{"compound": "amorphous Al2O3 with 7.2 OH/nm²", "system": "GaCl3 adsorbed on a full inhibitor layer of aniline (bound by aniline + OH* → C6H6N* + H2O; 4.5 per nm²), surface cell area 1.11 nm², p = 10 Pa", "method": "transition-state theory on HSE06-D3(BJ)//r²SCAN+rVV10", "remark": "not checked against measurements; one patch of a glass that a learned potential made; the slab has a lower form; with estimated vibrations", "log10 θ_mol,eq (fractional, non-reactive) at 250 °C": -9.5}
{"compound": "hydroxylated wurtzite ZnO(0001), with 5.6 bridging OH per nm²", "system": "tricarbonyl(2,3-dimethylbutadiene)ruthenium adsorbed, 1.08 nm² cell, gas at 10 Pa", "method": "transition-state theory on r²SCAN+rVV10", "remark": "not checked against measurements; a lower, reacted state exists; the polar slab has an unscreened field", "log10 θ_mol,eq (fractional, non-reactive) at 250 °C": -6.6}